| Crystal | Space group | System | Method | Remark | Result |
|---|---|---|---|---|---|
| Mg7Sn(CO3)8 | R-3, #148 | NM calculation | r²SCAN+U | - | crystallographic density Dx 3.24 g cm⁻³ |
| K2Ag4S3 | C2/m, #12 | - | r²SCAN+rVV10 | - | net magnetization 0.00 μB per atom |
| PmMg2Ir | Cmcm, #63 | - | r2SCAN meta-GGA | - | formation energy -0.49 eV per atom |
| wurtzite-derived Zn3WN4 | - | NM calculation | r2SCAN meta-GGA | - | formation energy -0.42 eV per atom |
| Zr3Rh | I-42m, #121 | - | r2SCAN meta-GGA | - | elongation of the equilibrium crystal habit 1.02; Wulff shape flatness 1; Wulff area fraction of the main facet family 20 %; mean surface energy of the equilibrium morphology 1.744 J/m2; nanoparticle formation energy (size 5 nm) -0.167 eV per atom; sphericity Ψ of the equilibrium particle shape 0.98 |
| Rh3Te2 | Cmcm | (110) surface | r²SCAN+rVV10 | - | workfunction 4.72 eV |
| δ′-niobium nitride | P63/mmc, #194 | neutral nitrogen vacancy | r2SCAN meta-GGA | - | total magnetic moment difference (cell with one vacancy minus perfect cell) 0.00 μ_B |
| skutterudite cobalt triarsenide | - | interstitial hydrogen | a hydrogen-like model (on r²SCAN's band mass) | a hydrogen-like estimate | energy separation between the deepest defect level and the nearest band edge 0.00 eV; acceptor ionization energy 0.00 eV |
| MnCoAl2 | I4/mmm | - | DFT (PBEsol) | - | largest atomic magnetic moment 2.21 μ_B; saturation magnetisation μ_0M_s 0.00 T; abs((N_↑ − N_↓)/(N_↑ + N_↓)) at EF 0.00 % |
| Cu2InGaTe4 | I-4, #82 | - | an optimally tuned hybrid (PBE-based, with a spin-orbit correction) | - | calculated Eg,dir − Eg,fund (OT hybrid functional) 0.00 eV |
| Ir3Sn4 | Pnma, #62 | - | DFT (PBEsol) | - | net magnetization 0.00 μB per atom |
| AgCdAsO4 | Pnma, #62 | - | HSE06 hybrid DFT | - | calculated direct gap Eg^dir 2.46 eV |
| Mn2VGa | Fm-3m | (110) surface | r2SCAN meta-GGA | - | surface formation energy 1.70 J/m2 |
| Ba15TmHf16O48 | Cm, #8 | - | r²SCAN0 | 4f moments left out | net magnetization 0.00 μB per atom |
| iron monoboride | Cmcm, #63 | (111) facet | r2SCAN meta-GGA | on (111), O next to Fe, H to B and Fe | r2SCAN activation energy for dissociation of adsorbed H2O 1.07 eV; dissociative adsorption barrier of gas-phase H2O (r2SCAN) 0.61 eV; ETS for H2O dissociation in r2SCAN 0.609 eV |
| MgSn(BO3)2 | R-3 | - | r2SCAN meta-GGA | - | fixed-lattice temperature coefficient of the bandgap dE_g/dT around 300 K using r2SCAN phonons -0.873 meV/K |
| Ir2In5 | C2/c, #15 | - | r2SCAN meta-GGA | - | crystallographic density Dx 11.00 g cm⁻³; ΔE vs. competing phases 11 meV atom⁻¹; E_coh per atom 4.00 eV per atom; electronic DOS g(EF) 0.29 per eV per atom |
| cadmium thiogermanate | Cc, #9 | - | HSE06 hybrid DFT | - | net magnetization 0.00 μB per atom |
| Ga7AlN8 | P3m1, #156 | - | r²SCAN+rVV10 | - | crystallographic density Dx 5.82 g cm⁻³; ΔE vs. competing phases 2 meV atom⁻¹; E_coh per atom 4.79 eV per atom |
| YZr4N5 | Immm, #71 | - | r2SCAN meta-GGA | - | net magnetization 0.00 μB per atom |
| arsenopyrite-type rhodium diantimonide | - | interstitial hydrogen | the study of a defect (r²SCAN, against HSE06's band edges) | - | defect formation energy at mid-gap under the most favorable growth conditions 1.37 eV |
| Zn2Sn2As3N | C2, #5 | interstitial hydrogen | r2SCAN meta-GGA | - | H–host binding energy for a single guest atom -0.33 eV; excess volume of the cell with one added H atom over the pristine cell 20.5 Å3; change in total magnetization of the cell upon insertion of one H atom 0.00 μ_B |
| CeMg3Pt2 | Pmc21, #26 | - | r2SCAN meta-GGA | the magnetic order is undecided | largest atomic magnetic moment 0.89 μ_B; saturation magnetisation μ_0M_s 0.10 T; abs((N_↑ − N_↓)/(N_↑ + N_↓)) at EF 35 % |
| Y4BiSe2 | Cmcm, #63 | - | r2SCAN meta-GGA | - | elongation of the equilibrium crystal habit 1.13; Wulff shape flatness 1.05; Wulff area fraction of the main facet family 55 %; mean surface energy of the equilibrium morphology 0.728 J/m2; nanoparticle formation energy (size 5 nm) -1.293 eV per atom; sphericity Ψ of the equilibrium particle shape 0.89 |
| BaGaN | P4/nmm, #129 | - | r2SCAN meta-GGA | - | volume per atom 22.1 Å³/atom |
| IrTe7Se32 | P1, #1 | - | HSE06 hybrid DFT | - | calculated direct gap Eg^dir 0.46 eV |
| TiRhAs | Pnma, #62 | (101) facet | r2SCAN meta-GGA | - | surface formation energy 1.77 J/m2 |
| Ba12Sr4ZrTi15O48 | R3m, #160 | - | r²SCANh | - | net magnetization 0.00 μB per atom |
| zirconium tungsten molybdate | P3m1, #156 | - | r²SCAN+D4 | - | net magnetization 0.00 μB per atom |
| Ag16Zn8TiSi7O32 | P1, #1 | - | r²SCANh | - | calculated VBM–CBM gap 1.95 eV |
| Bi7RhBr8 | P21/c, #14 | (021) facet | r²SCAN+rVV10 | - | surface formation energy 0.17 J/m2 |
| BiMgO3 | R3, #146 | neutral oxygen vacancy, O-rich growth conditions | r2SCAN meta-GGA | - | formation enthalpy 1.80 eV |